formula  system  theory  remark  electron affinity [eV]
Sb$_{2}$SeTe$_{2}$  isolated sheet, bilayer, parallel stacking, Te over Te  PBE+D3  doubtful  4.90